Relaxed structures from a DFT study of the gas-phase protolysis Ni(CH2CHCH2)Cp + PH3 → Ni(CH2CHCH2)(PH2) + CpH

They can include metastable forms and fragments. Learned potentials proposed many of the starting structures.

The products' complex (8 C, 13 H, 1 Ni and 1 P atoms, singlet), relaxed in ωB97X-D3(BJ):
23
pbc="F F F"
Ni -0.367 -0.288 0.514
C -1.589 -1.7 -0.394
H -1.27 -2.577 0.181
H -1.664 -1.839 -1.475
C -2.307 -0.677 0.23
H -2.823 0.068 -0.387
C -2.038 -0.381 1.59
H -1.824 -1.2 2.286
H -2.5 0.5 2.042
C 1.628 -0.092 -0.06
H 2.259 -0.579 0.684
C 0.9 -0.781 -1.032
H 0.897 -1.865 -1.155
C 0.578 0.169 -2.126
H -0.042 -0.076 -2.991
C 1.149 1.359 -1.867
H 1.061 2.258 -2.481
C 1.94 1.299 -0.587
H 3.023 1.369 -0.799
P 0.189 1.229 2.028
H -0.398 0.814 3.252
H 1.702 2.122 0.108
H 1.499 0.867 2.439
